Computed values

CaIr3Si7 (R-3c, #167), dilute boron-for-silicon substitution
functional: r2SCAN
solution energy referenced to the solute chemical potential at saturation: 2.13 eV
misfit volume ΔV: -5.4 Å³ per solute atom

Zr2Si (I4/mcm, #140), single phosphorus impurity atom
functional: r2SCAN
remark: it replaces Si
solution energy referenced to the solute chemical potential at saturation: -0.05 eV
misfit volume ΔV: -3.2 Å³ per solute atom

NiPt3 (P4/mmm, #123), single aluminum impurity atom
functional: r2SCAN
remark: it replaces Ni
solution energy referenced to the solute chemical potential at saturation: 0.13 eV
misfit volume ΔV: 1.5 Å³ per solute atom

WGe2 (I4/mmm, #139), single lanthanum impurity atom
functional: r2SCAN
remark: it replaces W
solution energy referenced to the solute chemical potential at saturation: 4.76 eV
misfit volume ΔV: 23.4 Å³ per solute atom

TiCuGe (Pnma), dilute Fe solute
functional: r2SCAN
remark: it replaces Cu
solution energy referenced to the solute chemical potential at saturation: 0.12 eV
misfit volume ΔV: 0.0 Å³ per solute atom
impurity magnetic moment: 2.3 Bohr magnetons

layered perovskite Sr2RuO4 (I4/mmm, #139), single gallium impurity atom
functional: r2SCAN
remark: it replaces Ru
solution energy referenced to the solute chemical potential at saturation: -0.05 eV
misfit volume ΔV: -0.7 Å³ per solute atom

cubic TaN, single ruthenium impurity atom
functional: r2SCAN
remark: it replaces Ta
solution energy referenced to the solute chemical potential at saturation: 2.51 eV
misfit volume ΔV: -0.9 Å³ per solute atom

SrCuSn2 (Cmcm), dilute Si solute
functional: r2SCAN
remark: it replaces Sn
solution energy referenced to the solute chemical potential at saturation: 0.53 eV
misfit volume ΔV: -13.7 Å³ per solute atom

ThRhGa (P-62m, #189), single tin impurity atom
functional: r2SCAN
remark: it replaces Ga
solution energy referenced to the solute chemical potential at saturation: 0.12 eV
misfit volume ΔV: 6.8 Å³ per solute atom

Sc3S4 (C2/m, #12), dilute lanthanum-for-scandium substitution
functional: r2SCAN
solution energy referenced to the solute chemical potential at saturation: 1.09 eV
misfit volume ΔV: 19.2 Å³ per solute atom

MnP-type PdSi (Pnma), dilute P solute
functional: r2SCAN
remark: it replaces Si
solution energy referenced to the solute chemical potential at saturation: 0.92 eV
misfit volume ΔV: 0.1 Å³ per solute atom

Mo3Pd2N (P4132), dilute Si solute
functional: r2SCAN
remark: it replaces Pd
solution energy referenced to the solute chemical potential at saturation: 0.35 eV
misfit volume ΔV: -1.3 Å³ per solute atom

Mo9Se11 (P63/m, #176), single tin impurity atom
functional: r2SCAN
remark: it replaces Se
solution energy referenced to the solute chemical potential at saturation: 0.57 eV
misfit volume ΔV: 1.6 Å³ per solute atom

Sr2Cu2O5 (Pbam), dilute Al solute
functional: r2SCAN
remark: it replaces Cu
solution energy referenced to the solute chemical potential at saturation: 0.45 eV
misfit volume ΔV: 2.1 Å³ per solute atom

L21 Co2FeAl, single copper impurity atom
functional: r2SCAN
remark: it replaces Co
solution energy referenced to the solute chemical potential at saturation: 0.10 eV
misfit volume ΔV: 5.0 Å³ per solute atom
impurity magnetic moment: 0.1 Bohr magnetons

Heusler Co2MnSi, single iridium impurity atom
functional: r2SCAN
remark: it replaces Co
solution energy referenced to the solute chemical potential at saturation: 0.16 eV
misfit volume ΔV: 6.3 Å³ per solute atom
impurity magnetic moment: 0.1 Bohr magnetons

CoFe2Se4 (C2/m, #12), single aluminum impurity atom
functional: r2SCAN
remark: it replaces Fe
solution energy referenced to the solute chemical potential at saturation: 0.47 eV
misfit volume ΔV: 6.0 Å³ per solute atom

Ti6C2O (P42/mnm), dilute Co solute
functional: r2SCAN
remark: it replaces C
solution energy referenced to the solute chemical potential at saturation: 2.53 eV
misfit volume ΔV: 10.3 Å³ per solute atom

SrRuO3 (I4/mcm, #140), single tungsten impurity atom
functional: r2SCAN
remark: it replaces Ru
solution energy referenced to the solute chemical potential at saturation: 0.65 eV
misfit volume ΔV: 2.7 Å³ per solute atom

CaBe2Ge2-type SrPd2Sb2, single manganese impurity atom
functional: r2SCAN
remark: it replaces Pd
solution energy referenced to the solute chemical potential at saturation: 0.17 eV
misfit volume ΔV: 3.4 Å³ per solute atom
impurity magnetic moment: 4.0 Bohr magnetons

FeB-type TiSi (Pnma, #62), single bismuth impurity atom
functional: r2SCAN
remark: it replaces Si
solution energy referenced to the solute chemical potential at saturation: 2.84 eV
misfit volume ΔV: 14.5 Å³ per solute atom

NiCu3 (Pm-3m, #221), single aluminum impurity atom
functional: r2SCAN
remark: it replaces Cu
solution energy referenced to the solute chemical potential at saturation: 0.11 eV
misfit volume ΔV: 1.9 Å³ per solute atom

ordered TiGe0.5Si0.5 (P21/m, #11), single yttrium impurity atom
functional: r2SCAN
remark: it replaces Ti
solution energy referenced to the solute chemical potential at saturation: 1.51 eV
misfit volume ΔV: 13.2 Å³ per solute atom

Pd3Te2 (Cmcm), dilute Sb solute
functional: r2SCAN
remark: it replaces Te
solution energy referenced to the solute chemical potential at saturation: 0.15 eV
misfit volume ΔV: -1.8 Å³ per solute atom